{"formula": "AgMnF4", "sg": "P21/c", "xc": "r2SCAN+U", "NV (300 K) [cm^-3]": 1.1e+20, "separation of the two highest valence bands in the VBM spin channel [eV]": 0.35, "ΔE to VB top of opposite spin [eV]": 0.15}
{"formula": "cubic Tl2NiPdCl6", "sg": "Fm-3m, No. 225", "xc": "r2SCAN+U", "NV (300 K) [cm^-3]": 2.3e+20, "separation of the two highest valence bands in the VBM spin channel [eV]": 0.00, "ΔE to VB top of opposite spin [eV]": 0.34}
{"formula": "tetragonal KNaGdNbO5", "sg": "P4/nmm, No. 129", "xc": "r²SCAN", "NV (300 K) [cm^-3]": 5.9e+19, "separation of the two highest valence bands in the VBM spin channel [eV]": 0.63, "ΔE to VB top of opposite spin [eV]": 0.58}
{"formula": "rhombohedral K2YNb6Cl18", "sg": "R-3, No. 148", "xc": "r²SCAN", "NV (300 K) [cm^-3]": 8.8e+20, "separation of the two highest valence bands in the VBM spin channel [eV]": 0.81, "ΔE to VB top of opposite spin [eV]": 0.84}
{"formula": "monoclinic lithium chromate(V)", "sg": "Pc, No. 7", "xc": "r2SCAN+U", "NV (300 K) [cm^-3]": 4.8e+20, "separation of the two highest valence bands in the VBM spin channel [eV]": 0.00, "ΔE to VB top of opposite spin [eV]": 2.38}
{"formula": "Cs3RuCl6", "sg": "C2/m", "xc": "r2SCAN+rVV10", "NV (300 K) [cm^-3]": 6.3e+20, "separation of the two highest valence bands in the VBM spin channel [eV]": 0.00, "ΔE to VB top of opposite spin [eV]": 0.36}
{"formula": "BaMn2F6", "sg": "P-31m", "xc": "r2SCAN+U", "NV (300 K) [cm^-3]": 7.6e+20, "separation of the two highest valence bands in the VBM spin channel [eV]": 0.08}
{"formula": "monoclinic C6H13Cl3CoN2", "sg": "P2_1, No. 4", "xc": "r2SCAN+rVV10", "NV (300 K) [cm^-3]": 9.7e+20, "separation of the two highest valence bands in the VBM spin channel [eV]": 0.00, "ΔE to VB top of opposite spin [eV]": 0.68}